Calculated properties

According to r2SCAN+U, Pb$_2$CrWO$_6$ (space group I4mm) has a density of 9.85 g/cm³.
At the r2SCAN+rVV10 level, Tl$_2$CaTe$_2$ (space group R$\bar{3}$m) shows a net magnetization of 0.0 μ_B/atom.
According to r2SCAN+rVV10, NaBa$_4$TlBi$_4$ (space group I222) has a density of 6.63 g/cm³, a signed distance to the hull of all other phases (positive above) of 49 meV atom⁻¹ and a cohesion energy of 3.17 eV atom⁻¹.
At the HSE06 level, RbKAu2S6 (space group C2) shows a computed direct band gap of 2.90 eV.
At the r2SCAN level, Hf2Ta3C4N (space group I4/mmm) shows a shear modulus μ of 211 GPa and a modulus of elasticity in tension of 513 GPa.
According to r2SCAN, Na$_2$TlIn (space group F$\bar{4}$3m) has a ΔE$_f$ of -0.2 eV atom⁻¹.
At the PBE level, LaPt (space group Cmcm) shows an incompressibility of 84 GPa.
According to r2SCAN+rVV10, praseodymium oxytelluride (space group I4/mmm) (remark: 4f moments left out) has a net magnetization of 0.0 μ_B/atom.